a mean-field microkinetic model on r²SCAN+rVV10//rev-vdW-DF2 (worse than guessing on published processes) predicts that thermal ALD of CoSi2 on Co/Si-terminated CoSi2(110) from Co(acac)3, then Si3H8 (doses: 10 Pa for 2 s then 100 Pa for 10 s, with 5 s purges, acac: acetylacetonate) (remark: this model missed its lab check; the model has no sink for the precursor's carbon, so any that stays limits growth; no growth of CoSi2, with solid C favoured; that may be false, as this functional puts deposition too far uphill) has a net Co atom uptake per ALD cycle at 200 °C of 0.00 atoms/nm², a net Si atom uptake per ALD cycle at 200 °C of 0.00 atoms/nm², a net Co atom uptake per ALD cycle at 300 °C of 0.00 atoms/nm², a net Si atom uptake per ALD cycle at 300 °C of 0.00 atoms/nm², a net Co atom uptake per ALD cycle at 400 °C of 0.00 atoms/nm² and a net Si atom uptake per ALD cycle at 400 °C of 0.00 atoms/nm². a mean-field microkinetic model on r²SCAN+rVV10//rev-vdW-DF2 (worse than guessing on published processes) predicts that thermal ALD of Co on Co(0001) from Co(iPr-amd)2, then O2, then CH3OH (doses: 10 Pa for 2 s then 100 Pa for 10 s then 100 Pa for 10 s, with 5 s purges, iPr-amd: N,N'-diisopropylacetamidinate) (remark: this model missed its lab check; the precursor already loosens a ligand as it lands; the model has no sink for the precursor's carbon, so any that stays limits growth; the precursor may be bound too weakly, as this method favours another spin; saturation is unsure, as dense layers rebuild the surface; no growth of Co; that may be false, as this functional puts deposition too far uphill) has a net Co atom uptake per ALD cycle at 400 °C of 0.14 atoms/nm².